amorphous SiOCN with 11% H (modelled as Si40O40N18C10H14), reaction Si-N + CH3OH → Si-OCH3 + H-N of one molecule with one Si-N bond, at one 1.75 Å bond picked for a low product, with the attacked Si bonded to 2 O and 2 N, and the leaving N to 3 Si at angles of 125° and 126° to the bond by r²SCAN on r²SCAN+rVV10 geometries (remark: not checked against measurements; the glass is a bond-switching model) → energy of the molecule beside the bond before it reacts (relative to the free gas and the empty glass) -0.44 eV
amorphous ZnSnO3, reaction Zn-O + H2O → Zn-OH + H-O of one molecule with one Zn-O bond, at one 1.98 Å bond picked for a low product, with the attacked Zn bonded to 5 O, and the leaving O to 2 Zn and 2 Sn at angles of 94°, 102° and 108° to the bond by r²SCAN+rVV10 (remark: not checked against measurements; a learned potential made the glass; the search is unsure in glasses with a metal) → energy of the molecule beside the bond before it reacts (relative to the free gas and the empty glass) -0.60 eV
amorphous-phase MgSiO3, reaction Si-O + H2 → Si-H + H-O of one molecule with one Si-O bond, at a representative 1.68 Å Si–O bond, with the attacked Si coordinated by 4 O, and the leaving O by 2 Si and 1 Mg at 90° and 154° to that bond by rev-vdW-DF2 on r²SCAN+rVV10 geometries (remark: not checked against measurements; a learned potential made the glass; the search is unsure in glasses with a metal) → energy of the molecule beside the bond before it reacts (relative to the free gas and the empty glass) -0.03 eV
amorphous-phase La2O3, reaction La-O + H2O → La-OH + H-O of one molecule with one La-O bond, one scissile bond of 2.45 Å picked for a low-energy TS, attacked La centre bearing 6 O, departing O bearing 4 La at 91°, 102° and 152° to the scissile bond by PBE0-D3(BJ) on r²SCAN+rVV10 geometries (remark: not checked against measurements; a learned potential made the glass; other bonds change too; the search is unsure in glasses with a metal) → energy of the molecule beside the bond before it reacts (relative to the free gas and the empty glass) -1.45 eV
amorphous SiO2 of low density, reaction Si-O + H2 → Si-H + H-O of one molecule with one Si-O bond, at one 1.61 Å bond picked as typical, with the attacked Si bonded to 4 O, and the leaving O to 2 Si at an angle of 146° to the bond by r²SCAN on r²SCAN+rVV10 geometries (remark: not checked against measurements; the glass is a bond-switching model) → energy of the molecule beside the bond before it reacts (relative to the free gas and the empty glass) 0.00 eV
amorphous-phase Nb2O5, reaction Nb-O + CH3OH → Nb-OCH3 + H-O of one molecule with one Nb-O bond, for one 1.8 Å Nb–O bond selected for low product energy, attacked Nb coordinated by 5 O, leaving O by 2 Nb, Nb–O–Nb angle 142° by rev-vdW-DF2 on r²SCAN+rVV10 geometries (remark: not checked against measurements; a learned potential made the glass; other bonds change too; the search is unsure in glasses with a metal) → energy of the molecule beside the bond before it reacts (relative to the free gas and the empty glass) -0.41 eV
Si52N56H16 supercell representing Si-rich amorphous SiN:H with 13 at% H, reaction Si-Si + H2 → Si-H + H-Si of one molecule with one Si-Si bond, at a single typical bond 2.37 Å long, where the attacked atom has 1 Si–H, 2 Si–N and 1 Si–Si bonds and the leaving atom has 2 Si–N and 2 Si–Si, its back-bonds at 105°, 115° and 124° to the reacting bond by rev-vdW-DF2 on r²SCAN+rVV10 geometries (remark: not checked against measurements; the glass is a bond-switching model) → energy of the molecule beside the bond before it reacts (relative to the free gas and the empty glass) 1.67 eV
amorphous-phase La2Si2O7, reaction La-O + H2 → La-H + H-O of one molecule with one La-O bond, single typical site, bond length 2.64 Å, first shell of target La: 8 O, of leaving O: 1 Si and 3 La, angles to the bond at O: 94°, 98°, 113° by PBE0-D3(BJ) on r²SCAN+rVV10 geometries (remark: not checked against measurements; a learned potential made the glass; the search is unsure in glasses with a metal) → energy of the molecule beside the bond before it reacts (relative to the free gas and the empty glass) 0.00 eV
amorphous-phase WO3, reaction W-O + H2S → W-SH + H-O of one molecule with one W-O bond, for one representative 1.93 Å W–O bond, attacked W coordinated by 6 O, leaving O by 2 W, W–O–W angle 109° by r²SCAN on r²SCAN+rVV10 geometries (remark: not checked against measurements; a learned potential made the glass; its cells are open ones, with large voids; the search is unsure in glasses with a metal) → energy of the molecule beside the bond before it reacts (relative to the free gas and the empty glass) -0.25 eV
amorphous-phase CaMgSi2O6, reaction Si-O + NH3 → Si-NH2 + H-O of one molecule with one Si-O bond, at a representative 1.68 Å Si–O bond, with the attacked Si coordinated by 4 O, and the leaving O by 2 Si and 1 Mg at 96° and 126° to that bond by r²SCAN on r²SCAN+rVV10 geometries (remark: not checked against measurements; a learned potential made the glass; other bonds change too; the search is unsure in glasses with a metal; includes a lasting rearrangement of the glass) → energy of the molecule beside the bond before it reacts (relative to the free gas and the empty glass) 1.32 eV
borophosphosilicate glass with three B and two P to 14 Si (modelled as Si28B6P4O75), reaction P-O + HCl → P-Cl + H-O of one molecule with one P-O bond, at one 1.57 Å bond picked as typical, with the attacked P bonded to 4 O, and the leaving O to 1 P and 1 Si at an angle of 123° to the bond by r²SCAN on r²SCAN+rVV10 geometries (remark: not checked against measurements; the glass is a bond-switching model) → energy of the molecule beside the bond before it reacts (relative to the free gas and the empty glass) -0.24 eV
amorphous-phase GeSe2, reaction Se-Se + CH3OH → Se-OCH3 + H-Se of one molecule with one Se-Se bond, at one 2.31 Å bond picked for a low product, with the attacked Se bonded to 1 Se and 1 Ge, and the leaving Se to 1 Se and 1 Ge at an angle of 108° to the bond by r²SCAN+rVV10 (remark: not checked against measurements; a learned potential made the glass) → energy of the molecule beside the bond before it reacts (relative to the free gas and the empty glass) -0.50 eV
hydrogenated amorphous silicon, with 10% H (modelled as H12Si108), reaction Si-Si + H2S → Si-SH + H-Si of one molecule with one Si-Si bond, at one 2.45 Å bond picked for a low product, with the attacked Si bonded to 1 H and 3 Si, and the leaving Si to 4 Si at angles of 109°, 119° and 122° to the bond by PBE0-D3(BJ) on r²SCAN+rVV10 geometries (remark: not checked against measurements; a learned potential made the glass; some cells of the glass have a lower form) → energy of the molecule beside the bond before it reacts (relative to the free gas and the empty glass) -0.58 eV
glassy SiO_x at x = 1.75 (Si40O70 structural model), reaction Si-O + HCl → Si-Cl + H-O of one molecule with one Si-O bond, for one representative 1.63 Å Si–O bond, attacked Si coordinated by 4 O, leaving O by 2 Si, Si–O–Si angle 137° by rev-vdW-DF2 on r²SCAN+rVV10 geometries (remark: not checked against measurements; the glass is a bond-switching model) → energy of the molecule beside the bond before it reacts (relative to the free gas and the empty glass) -0.17 eV